According to optB88-vdW//r2SCAN+rVV10, the reaction HfCp(NMe2)3 → C11H22HfN3* + H* (by C-H scission; HfCp(NMe2)3 = (cyclopentadienyl)tris(dimethylamido)hafnium) at a full inhibitor layer of pivalic acid (bound by tBuCOOH → C5H9O2* + ½ H2; 3.4 per nm²) on bare Cu(111) (1.48 nm² cell) (remark: not checked against measurements; an unconfirmed saddle; the inhibitors move aside, over an unknown barrier) has a TS energy relative to separated reactants of 0.84 eV, a reaction barrier from the adsorbed state of 1.68 eV and an increase in TS energy caused by the inhibitor, relative to the uninhibited surface, each at its best site of 1.37 eV.

At the ωB97M-V//r2SCAN+rVV10 level, AlCl3 on pristine rutile-type GeO2(110) (coverage 0.93 × 10¹⁴ cm⁻², molecular state) (remark: not checked against measurements; depends on the slab's thickness) shows an adsorption energy relative to ½ Al2Cl6 of -2.11 eV.

At the ωB97M-V//ωB97X-D3(BJ) level, the gas-phase dissociation SiMe(NCO)⁻ → Si(NCO)⁻ + CH3 (remark: not checked against measurements) shows a D(0 K) of 2.79 eV.

At the LAK on r2SCAN geometries level, a Ga atom (bonded to 6 O; to 4 O without the defect; 3.95 Å from the defect) at interstitial H (charge -1; as H on metal; nearest metals In at 1.9 Å, In at 2.0 Å, Zn at 2.8 Å, In at 2.9 Å and Ga at 3.2 Å) in amorphous oxide with a metal composition of In:Ga:Zn = 1:4:1 (remark: such values missed their lab check; a learned potential made the glass; usually not the lowest form at this charge) shows a ⁷¹Ga NMR quadrupolar coupling parameter C_Q of 26.3 MHz.

At the HSE06 on r2SCAN geometries level, an In atom (bonded to 5 O at 2.02 to 2.27 Å) (the lower in coupling of 2 such) in amorphous oxide with a metal composition of In:Ga:Zn = 2:2:1 (quenched sample no. 4, free of defects) (remark: such values missed their lab check, which had only other elements; a learned potential made the glass) shows a ¹¹⁵In quadrupolar coupling constant C_Q of 160 MHz.

At the ωB97M-V//ωB97X-D3(BJ) level, the gas-phase silylation Pt(CH3)3Cp + Si2H6 → Pt(SiH3)(CH3)2Cp + SiH3CH3 shows a κ_Eckart (highest TS, 100 °C) of 1, a κ_Eckart (highest TS, 200 °C) of 1, a κ_Eckart (highest TS, 300 °C) of 1 and a κ_Eckart (highest TS, 400 °C) of 1.

According to HSE06-D3(BJ)//r2SCAN+rVV10, the etch reaction CuCl2(s) + THF(g) → CuCl2(THF)(g) of solid CuCl2 (C2/m) (remark: only r2SCAN+rVV10 has a lab check's verdict) has an overall reaction energy, normalized per atom removed of 1.07 eV.

At the r2SCAN-D4//ωB97X-D3(BJ) level, the gas-phase dissociative electron attachment e⁻ + Si(CH2Ph)(OMe)3 → Si(OMe)3 + CH2Ph⁻ (remark: not checked against measurements) shows a thermochemical threshold Eth(0 K) of 2.46 eV.

According to r2SCAN on r2SCAN+rVV10 geometries, a Cl atom (bonded to Mo, and to Zr of the surface; accepting an H bond from O) of intact adsorbed MoO2Cl2 on OH-terminated m-ZrO2(-111) (4.5 bridging OH nm⁻²) (θ = 0.75 nm⁻²) (remark: a bond of the surface opens) has a Cl Bader charge (ground state) of -0.67 e, a QTAIM charge of Cl in the presence of the core hole, including the hole's charge of 0.02 e and a Bader electrons gained by the adsorbate upon core-hole creation (overestimates the charge transfer) of 0.21.

At the r2SCAN+rVV10 level, the reaction SiHCl3(g) → SiCl3* + H* (dissociative adsorption) at the two atoms of one dimer (bare Ge and bare Ge) on hydrogen-passivated (2×1) reconstruction of the germanium (001) surface, outside the reaction site (in-plane supercell area 2.56 nm²) shows a transition-state interatomic distance of the Si–Ge bond made in the reaction of 2.87 Å, a transition-state interatomic distance of the H–Ge bond made in the reaction of 1.81 Å, a d(Si–H) at the TS (bond cleaved) of 1.59 Å and a lower bound on the TS imaginary frequency of 97 1/cm.

At the harmonic transition-state theory on optB88-vdW//rev-vdW-DF2 level, CH3CHCH* -> CH3CCH* + H* on IrSi(011) with Si termination, in the b < a < c setting (remark: the same calculation in rev-vdW-DF2 missed its lab check on barriers) shows a log10(kf/s⁻¹) at 200 °C of 3.2, a log10(kf/s⁻¹) at 300 °C of 4.9, a log10(kf/s⁻¹) at 400 °C of 6.2 and a log10 kb (s⁻¹ per site, unit coverages) at 300 °C of 5.4.

At the rev-vdW-DF2//r2SCAN+rVV10 level, benzene adsorbed on bare Si(100), with buckled dimers (p(2×2)) (coverage 0.85 per nm², intact) (remark: the same calculation in r2SCAN+rVV10 missed its lab check) shows an Ead (negative values indicate attraction to the surface) of -1.48 eV.

According to r2SCAN+rVV10, the reaction Si-O + HCl → Si-Cl + H-O of one molecule with one Si-O bond in SiO2 glass (initial state with the molecule next to one 1.62 Å bond chosen for a low-lying TS, where the attacked Si has 4 O neighbors and the leaving O has 2 Si, at 128° to that bond) (remark: a learned potential made the glass) has a distance between the attacked Si and the leaving O of 1.63 Å, a Si–Cl_mol distance at the attacked Si of 3.49 Å, a d(Cl_molecule–H_transferred) of 1.28 Å and a distance between the leaving-group oxygen and the transferring hydrogen of 2.48 Å.

According to transition-state theory on r2SCAN+rVV10, the reaction Si-N + HF → Si-F + H-N of one molecule with one Si-N bond in amorphous Si2N2O (at one 1.73 Å bond picked for a low transition state, with the attacked Si bonded to 3 O and 1 N, and the leaving N to 3 Si at angles of 116° and 123° to the bond) (remark: not checked against measurements; a learned potential made the glass; other bonds change too; the highest of 2 saddles; the attacked bond doesn't fully break; no tunnelling or back reaction) has a log₁₀ A (pre-exponential factor A in s⁻¹, with zero-point correction, 900 °C) of 12.8.

At the r2SCAN ΔSCF level, an amorphous oxide with a metal composition of In:Ga:Zn = 3:2:1 (quenched sample no. 2, free of defects) (remark: such values missed their lab check; a learned potential made the glass) shows a change in the average core-level separation Eb(O 1s) − Eb(In 3d) compared with the In2O3 crystal of 0.01 eV, a change in the average O 1s − Ga 2p binding energy difference relative to crystalline β-Ga2O3 of -0.33 eV and a change in the average core-level separation Eb(O 1s) − Eb(Zn 2p) compared with the ZnO crystal of -0.39 eV.

According to rev-vdW-DF2, adsorbed Zn(C2H5)(hfac) on ruthenium (0001) (hfac: hexafluoroacetylacetonate) (remark: this method missed its lab check) has an adsorption energy, with more negative values meaning stronger binding of -2.95 eV and a formation energy referenced to solid Zn and gas-phase CH4, H2O, HF and H2 of 8.32 eV.

According to HSE06 (partly with r2SCAN force constants) + T-matrix, a Mn_Si center in zinc blende SiC (charge state +1, 2 unpaired electrons) (remark: not checked against measurements; the defect's scattering is probably a little low; a weak resonance can come from the cell's size; leaves out scattering by the defect's spin or reorientation; from a small supercell, whose images affect the defect strongly) has a ν_res for phonon scattering of 6.5 THz.

At the r2SCAN meta-GGA level, H_i-F_i in m-HfO2 (M_tot = 1 μ_B at q = +1, M_tot = 0 μ_B at q = 0) (remark: such energies were too low in their lab check) shows a vertical emission energy for radiative electron capture at charge state +1 of 2.75 eV.

At the B3LYP-D4/C-PCM level, the second transition state in the aqueous cleavage of the Si-O bond of Si(OH)3-OSi(OH)3 (a cluster model of SiO2) by acid hydrolysis with H3O⁺ (3 further explicit waters, etchant at 1 mol/L, associative path; at this point: Si-O breaks and H transfer) shows an interatomic distance r(Si-O) for the bond to the departing group of 2.097 Å and a modulus of the imaginary frequency ωi of 347 1/cm.

According to ωB97M-V//ωB97X-D3(BJ), the gas-phase dissociative ionization e⁻ + As(SiMe3)Cl2 → AsCl2 + SiMe3⁺ + 2 e⁻ (remark: not checked against measurements) has a thermochemical threshold Eth(0 K) of 8.85 eV.

According to r2SCAN-D4//ωB97X-D3(BJ), the gas-phase DEA channel TiCl3(NH2) + e⁻ → TiCl3⁻ + NH2 (remark: not checked against measurements) has a thermochemical threshold Eth(0 K) of 1.66 eV.

At the r2SCAN meta-GGA level, an O atom (bonded to 2 In and 2 Zn at 1.98 to 2.26 Å) in amorphous oxide with a metal composition of In:Ga:Zn = 3:1:2 (quenched sample no. 7, free of defects) (remark: such values missed their lab check; a learned potential made the glass) shows a C_Q (e²qQ/h) of ¹⁷O of 2.19 MHz and an EFG asymmetry parameter η of 0.76.

According to r2SCAN meta-GGA, an O atom (bonded to 3 In and 1 Zn; 2.61 Å from the defect) at an O vacancy holding one H (charge -1; as H on metal; the missing O was bonded to 3 In and 1 Ga; nearest metals Ga at 1.6 Å, In at 2.2 Å, In at 2.4 Å, In at 2.5 Å and Ga at 3.4 Å) in amorphous oxide with a metal composition of In:Ga:Zn = 2:1:2 (remark: such values missed their lab check; a learned potential made the glass; the structure isn't a minimum in HSE06; it may ionize in a larger cell; metals trap two of the electrons, and in HSE06 such forms are almost never as stable as charge +1) has a C_Q (e²qQ/h) of ¹⁷O of -1.52 MHz and an EFG asymmetry parameter η of 0.67.

According to optB88-vdW//rev-vdW-DF2, AlH(CH3)2Br(ads) → AlH(CH3)Br(ads) + CH3(ads) on mixed-terminated (Al/Sc) Al3Sc(111) (remark: the same calculation in rev-vdW-DF2 missed its lab check; only an estimate, as no saddle converged; further bonds break past the saddle) has an activation barrier relative to the adsorbed reactant of 1.04 eV.